(-111) surface of monoclinic HfO2, originally clean, then F-substituted (O replaced by 2 F, 10.7 per nm²), recoil ejection of HfF2 from the surface, kick along the outward normal to the group HfF2 as a whole, which has 4 Hf-F bonds to the surface and whose Hf lies 1.63 Å below the highest atom, 1.31 nm² cell at 0 K
functional: r2SCAN molecular dynamics
remark: not checked against measurements
estimated asymptotic outward kinetic energy of HfF4 for an initial recoil energy of 12.03 eV: 4.29 eV
estimated asymptotic outward kinetic energy of HfF4 for an initial recoil energy of 12.69 eV: 5.02 eV
estimated asymptotic outward kinetic energy of HfF4 for an initial recoil energy of 13.39 eV: 5.74 eV
estimated asymptotic outward kinetic energy of HfF4 for an initial recoil energy of 22.31 eV: 13.18 eV

In-Ga-O in the amorphous phase (In:Ga at. ratio 1:2), In atom (with a share of the trapped electrons; neighbours O at 2.12, 2.14 and 2.16 Å; nearest metal Ga at 2.74 Å; 1.78 Å from the defect) at an O vacancy (charge 0; the missing O was bonded to 2 In and 1 Ga; nearest metals In at 1.8 Å, Ga at 1.8 Å, In at 2.5 Å, Ga at 3.6 Å and Ga at 3.6 Å)
functional: DFT-r2SCAN
remark: not checked against measurements; a learned potential made the glass; with the core hole its sign may differ
initial-state In 1s binding energy relative to the average for indium in the defect-free film: 0.51 eV
defect-induced initial-state shift in the In 1s binding energy of the same atom: 0.38 eV

TiSi2O6 in non-crystalline form, reaction Si-O + H2O → Si-OH + H-O of one molecule with one Si-O bond, at one 1.61 Å bond picked as typical, with the attacked Si bonded to 4 O, and the leaving O to 2 Si at an angle of 155° to the bond
functional: transition-state theory on r2SCAN+rVV10
remark: not checked against measurements; a learned potential made the glass; other bonds change too; the search is unsure in glasses with a metal; no tunnelling or back reaction
base-10 logarithm of the per-bond reaction rate in s⁻¹ under equilibrium with the gas phase (p = 1 bar, T = 400 °C): -4.1
base-10 logarithm of the per-bond reaction rate in s⁻¹ under equilibrium with the gas phase (p = 1 bar, T = 900 °C): -0.2

reaction Ir(hfac)(CO)2(g) + 1/2 N2H4(g) → Ir(s) + 2 CF3CHO(g) + HCN(g) + 2 CO(g), hfac: hexafluoroacetylacetonate
functional: ωB97M-V with measured sublimation enthalpies
remark: this method missed its lab check
ΔH(298 K) of reaction: 2.04 eV

ordered Hf0.5Zr0.5O2 (No. 7), titanium substituting for hafnium adjacent to lanthanum substituting for hafnium, polar orthorhombic phase, Hf and Zr in alternate (001) planes, charge 0, spin 1/2, about C1 symmetry, nucleus: Zr with 7 O at 2.03 to 2.24 Å, 3.21 Å from the atom with the most spin
functional: PBEsol on HSE06 geometries
remark: hardly checked against measurements for such a metal; a lower, rearranged state exists; the isotropic part is numerically unsure by about 3 MHz; the isotropic part lacks core polarization
isotropic component of the ⁹¹Zr hyperfine tensor: 3.15 MHz

Cl diffusion along the coincidence interface of Ir(111) with two sheets of graphene, matched at 13:16 surface cells, rotated by 13.9°, graphene strained by -0.5% and -0.5%
functional: RPBE+D4
remark: the same calculation in r2SCAN missed its lab check; an idealized interface; its electronic state is unsure; its dispersion energy is unsure
Cl_Ir–V_Ir pair migration barrier along [-101]: 2.13 eV
Cl_Ir–V_Ir pair migration barrier along [1-21]: 2.13 eV
Em(Cl_i) along [-101], interstitial or interstitialcy: 0.59 eV
Em(Cl_i) along [1-21], interstitial or interstitialcy: 0.59 eV

beta-silicon nitride, hydrogen in an interstitial position adjacent to a vacant nitrogen site, on the N site with 3 Si neighbours at a mean 1.74 Å, net spin 1 μB at charge -1 and 0 μB at charge -2, in a metastable form at charge -2
functional: HISS
remark: one charge is never the lowest (negative U); such values missed their lab check
structural relaxation energy of the q = -1 state from the atomic positions of the q = -2 state: 1.16 eV
dimensionless Huang–Rhys coupling constant S for the defect relaxing in charge state -1 from its charge -2 geometry: 20
effective mode energy in charge state -1, one-dimensional -1/-2 configuration coordinate: 53 meV
structural relaxation energy of the q = -2 state from the atomic positions of the q = -1 state: 1.22 eV
dimensionless Huang–Rhys coupling constant S for the defect relaxing in charge state -2 from its charge -1 geometry: 20
effective mode energy in charge state -2, one-dimensional -1/-2 configuration coordinate: 57 meV

SiO2/Si3N4, added Cl atom (bonded to 2 Si at 2.12 to 2.20 Å with an angle of 102°; 1.9 Å into the amorphous SiO2 from the interface) at an N vacancy with added Cl (charge +2; 1.9 Å into the amorphous SiO2 from the interface) in a stack
functional: PBEsol ΔSCF on HSE06 geometries
remark: atoms' shifts narrowly missed their lab check; one small model of the interface; atoms move off their sites
Cl 2p3/2 core-level binding energy referenced to the a-Si3N4 VBM (calibrated against one experimental line): 201.51 eV

cubic yttrium oxide, zinc substituting for yttrium, on the Y site with 6 O neighbours at a mean 2.28 Å, net spin 1 μB at charge 0 and 0 μB at charge -1
functional: DD-r2SCAN
remark: the same atoms are lower as another defect
acceptor ionization energy (0/-1): 1.85 eV
(0/-1) defect level below the bottom of the conduction band: 4.97 eV

IGZO (No. 10), tin substituting for indium adjacent to nitrogen substituting for oxygen, with its cations ordered, on the In site with 6 O neighbours at a mean 2.19 Å and the O site with 1 Ga + 3 In neighbours at a mean 2.15 Å, net spin 1 μB at charge +3 and 2 μB at charge +2, in a metastable form at charge +2
functional: DFT-r2SCAN
remark: it has rearranged away from the named sites; one charge is never the lowest (negative U); the pair isn't bound at some charges; such values missed their lab check
structural relaxation energy of the q = +3 state from the atomic positions of the q = +2 state: 1.20 eV

the reaction MoH2(cyclo[CCHCHCHCH])(Cp)* → MoH2(Cp)* + cyclo[CCHCHCHCH]* on Mo(111)
functional: harmonic transition-state theory on RPBE//rev-vdW-DF2
remark: an adsorbate's ring lies on the surface, and has nearly left its metal
log10 of the forward rate constant in s⁻¹ at 200 °C: 7.7
log10 of the forward rate constant in s⁻¹ at 300 °C: 8.6
log10 of the forward rate constant in s⁻¹ at 400 °C: 9.3

the gas-phase dissociation Mg(EtCp)F⁺ → Mg(EtCp) + F⁺
functional: ωB97M-V//ωB97X-D3(BJ)
remark: not checked against measurements
energy of dissociation at 0 K: 15.24 eV

solid Fe(C16H22Si2) (C16H22Si2 has SMILES C=C([Si](C)(C)[c-]1cccc1)[Si](C)(C)[c-]1cccc1), molecular crystal, space group P21/c, 4 formula units per primitive cell
functional: rev-vdW-DF2
mean Fe-C bond length: 2.042 Å
shortest C···H contact between neighbouring molecules: 2.60 Å
shortest Si···H contact between neighbouring molecules: 3.25 Å
min. intermol. H-H dist.: 2.27 Å
shortest Fe···C contact between neighbouring molecules: 4.29 Å

zinc-blende InP (F-43m), Ir on In's site, in its lowest form at each charge
functional: DD-r2SCAN
remark: the spin is unsure
relaxation volume in charge state -1 with the Fermi level at the valence band maximum: -15.0 Å3
ΔV_rel (q = -1, EF = EC): -29.1 Å3
formation energy shift per percent of tensile biaxial (001) strain, q = -1, at EF = EV: 61 meV/%
linear coefficient of E_f(ε) for uniaxial stress in the [110] direction, ε > 0 in tension, charge state -1, εF at the VBM: 30 meV/%

cleavage of the In–P bond by aqueous OH⁻ in the In(OH)2(H2O)-PH2 cluster model of InP, 3 further explicit waters, etchant at 1 mol/L, hydrolysis
functional: B3LYP-D4/C-PCM
remark: this method missed its lab check; the metal has fewer neighbors than in many solids, so may react far more easily than its film; the metal may hold too few waters; ωB97M-V's barriers on metals are below measured ones
Gibbs energy change at 25 °C on going from the structure at the foot of the ωB97M-V barrier to the one at its top: 128.5 kJ mol⁻¹

α-cristobalite SiO2(101) at 4.9 OCH3/nm², etch step (*O)3Si(OCH3) + HCl(g) → (*O)3SiCl + CH3OH(g) (HCl replacing OCH3), 1.63 nm² cell
functional: HSE06-D3(BJ)//r2SCAN+rVV10 with a CCSD(T) cluster correction
remark: r2SCAN+rVV10 missed its lab check on barriers
intrinsic activation barrier (referenced to the adsorbed reactants): 1.42 eV
barrier height relative to the separated reactants: 1.14 eV
reverse barrier height measured from the adsorbed product state: 1.13 eV
overall activation energy (maximum energy rise from any state to any later state, desorption included): 1.42 eV

HCHO* → CH2* + O*, Ru(0001), 1.9 chd nm⁻² precoverage, 1.59 nm² cell, chd: 1,3-cyclohexadiene
functional: harmonic transition-state theory on RPBE//rev-vdW-DF2
remark: any barrier to entering the layer is left out
log₁₀ of the reaction probability per gas-surface collision at 300 °C, without blocking by the layer: -7.9

polar orthorhombic (Pca21) ZrO2 with Ce on 12.5% of the cation sites, (111) film at -2% biaxial strain, one quasi-random Zr28Ce4O64 cell, uniform polarization reversal with oxygen crossing the cation planes, through Pbcm
functional: r2SCAN+rVV10
mean anion shift relative to the cation sublattice: 0.727 Å
effective charge per anion over the polarisation reversal path: -2.03 e

adsorbate-free Rh(111), Cl atom (bonded to W, and to 2 Rh of the surface; Cl-W 2.89 Å, Cl-surface Rh 2.43 to 2.45 Å) of intact adsorbed WOCl4, coverage 1.01 per nm²
functional: r2SCAN ΔSCF on r2SCAN+rVV10 geometries
remark: not checked against measurements; partly dissociated, with a bond stretched by over 18%; at best metastable, as a reacted form is lower
ΔBE(Cl 2p3/2) vs. Cl bonded to W in WOCl4(g) (adsorbate-free surface work function Φ added): -2.51 eV
Cl 2p3/2 BE shift, initial-state part (adsorbate-free surface WF added, reference: Cl bonded to W in gas-phase WOCl4): 0.26 eV
Cl 2p3/2 BE shift due to final-state effects, referenced to Cl bound to W in WOCl4 vapor (WF of the adsorbate-free surface added to the BE): -2.77 eV

product-side complex in the gas-phase protolytic ligand exchange W(CH3O)2F4 + CH3OH → W(CH3O)3F3 + HF, singlet
functional: ωB97X-D3(BJ)
entropy difference ΔS vs. free reactants (298 K, 1 bar): -138.3 J/(mol K)
sum of Hirshfeld atomic charges Σq over the fragment from reactant 1: -0.11 e

aqueous cleavage of the Si-H bond of Si(OSiH3)(SiH3)2-H (a cluster model of silicon's native oxide) by acid hydrolysis with H3O⁺, 3 further explicit waters, etchant at 1 mol/L, direct path with no adduct
functional: ωB97M-V/C-PCM//B3LYP-D4
remark: this method missed its lab check; a structure keeps a stray imaginary mode; probably too high, as the hydronium must stay beside the bond
activation free energy ΔG‡ for Si–H scission with Si–O bond formation and 3 H transfers at 25 °C (referenced to infinitely separated reactants): 133.4 kJ mol⁻¹

ligand-transfer intermediate in the gas-phase reaction InCl3 + BBr3 → InBrCl2 + BBr2Cl, singlet, with both the old and the new bonds
functional: PBE0-D3(BJ)//ωB97X-D3(BJ)
remark: not checked against measurements
enthalpy relative to the separated reactants at 298 K: -41.1 kJ mol⁻¹

diamond cubic silicon, selenium at a substitutional site adjacent to gold at a substitutional site, charge +2, spin 1/2, about Cs symmetry, nucleus: Si with 4 Si at 2.35 to 2.37 Å, 7.82 Å from the atom with the most spin, mean of 2 alike
functional: PBEsol on HSE06 geometries
remark: the isotropic part lacks core polarization
isotropic hyperfine constant a(²⁹Si): -8.85 MHz
²⁹Si anisotropic HFCC A_aniso (A∥ = A_iso + 2A_aniso): -2.49 MHz

gaseous Hf(EtCp), name: (ethylcyclopentadienyl)hafnium
functional: G0W0@ωB97X-D3(BJ)//ωB97X-D3(BJ)
remark: not checked against measurements
ionisation energy of occupied level 7, counted from the highest, degenerate levels grouped: 12.8 eV
ionisation energy of occupied level 8, counted from the highest, degenerate levels grouped: 13.4 eV
ionisation energy of occupied level 9, counted from the highest, degenerate levels grouped: 13.8 eV
ionisation energy of occupied level 10, counted from the highest, degenerate levels grouped: 13.8 eV
ionisation energy of occupied level 11, counted from the highest, degenerate levels grouped: 14.8 eV
ionisation energy of occupied level 12, counted from the highest, degenerate levels grouped: 15.7 eV

the aqueous equilibrium [GeCl(H2O)2]⁺ + Cl⁻ ⇌ [GeCl2(H2O)] + H2O
functional: PBE0-D3(BJ)/SMD//B3LYP-D4 with no outer waters
remark: the same calculation in ωB97M-V/SMD missed its lab check; the method's mean absolute error on like measurements is 10.0 log units
binding constant expressed as log10 K at 25 °C: 13.4

reaction of MoF5 with H2O2 to form Mo(OOH)F4 and HF in the gas phase
functional: CCSD(T)//ωB97X-D3(BJ)
remark: the same calculation in ωB97M-V missed its lab check on activation energies; its basis overbinds saddles with such heavy atoms, so the barrier is probably too low
ΔH‡ (298 K, doublet path, vs. separated reactants): -9.6 kJ mol⁻¹

4H-silicon carbide (No. 186), iridium in an interstitial position, 4H polytype, charge 0, spin 1/2, about C1 symmetry, nucleus: Si with 3 C at 1.81 to 2.03 Å and 1 Ir at 2.14 Å, 2.87 Å from the atom with the most spin
functional: r2SCAN on HSE06 geometries
atomic spin population (Voronoi partitioning): 0.027 electrons

wurtzite ZnO (P63mc), Na on Zn's site next to interstitial Li, charge 0, atom: O with 1 Li at 1.87 Å, 3 Zn at 1.97 to 1.99 Å and 1 Na at 2.25 Å, 1.9 Å from the defect
functional: r2SCAN ΔSCF
remark: such values missed their lab check
O 1s core-electron binding energy shift (ΔCEBE) relative to the pristine lattice: -0.25 eV
initial-state O 1s binding-energy shift with respect to the pristine crystal: -0.41 eV
core-hole screening component of the oxygen 1s XPS chemical shift vs. the defect-free crystal: 0.16 eV

iridium oxide (No. 136), silicon diffusing by the vacancy mechanism, on Ir's site, paired with a vacancy of Ir, rich limits set by the pure elements or spontaneous vacancies, ignoring other compounds
functional: RPBE on r2SCAN geometries
remark: the same calculation in r2SCAN missed its lab check; diffusion in real samples may be far faster
diffusion activation energy at the equilibrium vacancy concentration under Ir-rich conditions: 5.85 eV
diffusion activation energy at the equilibrium vacancy concentration under O-rich conditions: 4.02 eV

baddeleyite (zirconia), tantalum substituting for zirconium adjacent to lanthanum substituting for zirconium, charge 0, atom: Ta with 7 O at 1.94 to 2.24 Å, part of the defect
functional: DFT-r2SCAN
Ta Bader charge q (ground state): 2.92 e

[Ni(C10H13N2O8)]⁻(aq), distorted octahedral, triplet, ligand bound by 2 amine N and 4 carboxyl O, protonated at carboxyl O; ligand, in any protonation state: ethylenediaminetetraacetate
functional: ωB97M-V/SMD//B3LYP-D4 with no outer waters
IAO charge on Ni: 1.32 e
intrinsic atomic orbital charge on the ethylenediaminetetraacetate ligand: -2.32 e
maximum hydrogen IAO charge: 0.441 e
Ni atomic spin density: 1.72

(2×1)-reconstructed Ge(100) surface with each dimer atom capped by a single H, etch step (*Ge)2(*GeH)Ge• + SF4(g) → (*Ge)2(*GeH)GeF + SF3(g) (the dangling bond taking F from SF4), 1.28 nm² cell
functional: r2SCAN+rVV10
outward dipole moment of the cell at the TS relative to the unreacted surface: -0.44 e Å
q_Hirshfeld(reacting Ge, TS): 0.10 e
q_Hirshfeld(reacting S, TS): 0.41 e
q_Hirshfeld(reacting F, TS): -0.19 e